1. rhombohedral Al4 As5 B1 in R3m, no. 160: TM (remark: doubtful: it includes the strain energy of another functional's geometry) E_f -0.19 eV per atom
2. tetragonal Ba1 Ni4 Si4 Sr3 in I4mm, no. 107, +0.75% (100) biaxial strain: optPBE-vdW near-Fermi-level density of states (DOS, window half-width ≈ 0.4 eV) 0.710 states/eV per atom, total energy per atom referenced to zero strain 0.462 meV atom⁻¹, mean in-plane stress (negative in compression) 0.435 GPa
3. CuNbO3 in C2/m, -2% biaxial strain in the (001) plane: r²SCAN total energy per atom referenced to zero strain 3.703 meV atom⁻¹, mean in-plane stress (negative in compression) -2.269 GPa
4. tetragonal Br2 Li4 O1 in I4/mmm, no. 139, uniaxial [110] strain of +0.75%: HSE (remark: without LO-TO splitting) maximum zone-center phonon frequency (no LO-TO splitting) 536 cm-1